Computed values

At the RPBE + transition-state theory with a kT/h prefactor level, a threefold-coordinated C atom (Si_3≡C•) near the interface of SiO₂ on polar 4H-SiC faces (0.8 Å into the 4H-SiC from interface 2, the C face, (000-1), of 4H-SiC against SiO2, total charge 0, reaction: C-H + HCl → C-Cl + H2) (remark: one path at one site in one model; an end point may not be fully relaxed; the reactants have a lower arrangement; not checked against measurements) shows a log10 of the zero-point-corrected forward rate per second (at 125 °C) of -57.3 and a log10 of the zero-point-corrected forward rate per second (at 400 °C) of -28.4. At the rev-vdW-DF2 level, the surface step cod* + O* → cyclo[CH₂CH₂CHCHCH₂CHCHCH]* + OH* on Ir(100) (cod: 1,5-cyclooctadiene) (remark: this method missed its lab check) shows an activation barrier from the separately adsorbed reactants of 0.99 eV. At the r2SCAN+rVV10//rev-vdW-DF2 level, the dissociation of adsorbed SiH₃CH₃ into adsorbed CH₃ and SiH₃ on Si-terminated hexagonal MoSi₂(10-11) (remark: the same calculation in rev-vdW-DF2 missed its lab check) shows an activation barrier from the adsorbed reactant of 1.64 eV and an energy of the transition state relative to the gas-phase reactant of 1.32 eV. At the RPBE//r2SCAN+rVV10 level, AlN(0001) with 8.0 × 10¹⁴ HF/cm² adsorbed on an initial termination of 75% Al–OH and 25% Al–H₂O (1.00 nm² cell) (remark: a rebuilt layer, which a real surface needn't reach; the polar slab has an unscreened field; the starting surface has a lower form) shows a shift of the vacuum level from the unmodified surface (against the potential deep in the slab) of 0.24 eV. According to ωB97M-V//ωB97X-D3(BJ), the gas-phase dissociation ScH(tBu)2⁺ → ScH(tBu)⁺ + tBu (remark: not checked against measurements) has a dissociation energy at 0 K of 1.43 eV. At the harmonic transition-state theory on rev-vdW-DF2 level, the surface dissociation step SiH₂I* + * → SiH₂* + I* on Si/Ti-terminated Ti₅Si₃(0001) (remark: this method missed its lab check on barriers; the program warned about an electronic state; a lower path, on which other bonds change too, may exist; a much lower path may exist; no saddle was found on the path) shows a log10 of the forward rate constant in s⁻¹ (200 °C) of 2.3, a log10 of the forward rate constant in s⁻¹ (300 °C) of 4.3, a log10 of the forward rate constant in s⁻¹ (400 °C) of 5.8 and a log10 of the backward rate constant in s⁻¹ (300 °C, per site at unit coverages) of -4.7. According to DFT (r2SCAN), calcium diffusing by the vacancy mechanism in rhodium aluminide (RhAl) in No. 221 (on Al's site, paired with a vacancy of Al) (remark: not checked against measurements; an upper bound; activation energies built on it missed their lab check) has a migration barrier (in all three dimensions) of 2.02 eV and a top of the highest hop in which the guest moves (above the lowest guest-vacancy pair) of 1.36 eV. At the HSE06 ΔSCF on r2SCAN+rVV10 geometries level, a C atom (in CH3; bonded to 3 H, and to Si of the surface) of reacted AlMeCl2 (split into AlCl3 (with Cl from the slab, with no bond to the surface) and CH3 (on Si)) on Si(100)-(2×1), with one Cl on each dimer atom (coverage 0.85 per nm²) (remark: not checked against measurements; other products may be lower) shows a core-level C 1s binding-energy shift (relative to C bonded to 3 H and Al in gaseous AlMeCl2) of -0.72 eV. At the r2SCAN ΔSCF level, an In atom (neighbours O at 2.07, 2.11, 2.12 and 2.14 Å; H at 1.88 Å; nearest metal Ga at 3.04 Å; 1.88 Å from the defect) at an O vacancy holding one H (charge +1; as H on metal; the missing O was bonded to 4 In; nearest metals In at 2.0 Å, In at 2.2 Å, In at 2.4 Å, In at 2.6 Å and In at 3.3 Å) in amorphous InGaO_x (In/Ga = 3/1) (remark: not checked against measurements; a learned potential made the glass; without the cell's charged background, about 0.2 eV higher per unit of positive charge) shows a core-level In 3d binding-energy shift (relative to its element's mean in the defect-free film) of 0.08 eV. According to r2SCAN on r2SCAN+rVV10 geometries, a surface Hf atom (bonded to 6 O; 0.8 Å below the adsorbate-free surface's top heavy atom) beside intact adsorbed Si2H6 on pristine (001) facet of m-HfO₂ (coverage 0.95 per nm²) (remark: the surface is metastable, as it has a lower form; at best metastable, as a reacted form is lower; a bond of the surface opens) has a Bader charge of Hf (ground state) of 2.65 e and a Bader charge of Hf (with the core hole, counting its charge) of 2.79 e. According to transition-state theory on r2SCAN+rVV10, the reaction O-AlH2(NMe3)* + NH3 → O-AlH(NH2)(NMe3)* + H2 (co-reactant's ligand exchange; following O-H* + AlH3(NMe3) → O-AlH2(NMe3)* + H2; the grafted Al is bonded to one O of the surface) on α-cristobalite SiO₂(101) slab with 4.9 single Si–OH groups per square nanometer of surface (1.63 nm² cell) (remark: this method missed its lab check on barriers; a barrierless path may exist) has a log10 of the rate of crossing the barrier in s⁻¹ (from the gas at 1 Torr, per free site, 100 °C) of 4.7, a log10 of the rate of crossing the barrier in s⁻¹ (from the gas at 1 Torr, per free site, 200 °C) of 4.0, a log10 of the rate of crossing the barrier in s⁻¹ (from the gas at 1 Torr, per free site, 300 °C) of 3.5, a log10 of the rate of crossing the barrier in s⁻¹ (from the gas at 1 Torr, per free site, 400 °C) of 3.2, a log10 of the rate constant of crossing the barrier in s⁻¹ (from the adsorbed state, 100 °C) of 6.4 and a log10 of the rate constant of crossing the barrier in s⁻¹ (from the adsorbed state, 200 °C) of 7.6. According to PBEsol on r2SCAN+rVV10 geometries, perovskite SrZrO3 with 2 Nb for Zr and 1 Sr vacancy in 8 formula units (lowest arrangement found, stress-free, space group P1, pseudocubic axes a ≤ b ≤ c) (remark: not checked against measurements) has a mean Born effective charge of Nb along a of 7.43 e, a mean Born effective charge of Nb along b of 7.33 e, a mean Born effective charge of Nb along c of 7.37 e, a mean Born effective charge of O along a of -2.89 e, a mean Born effective charge of O along b of -2.88 e and a mean Born effective charge of O along c of -2.93 e.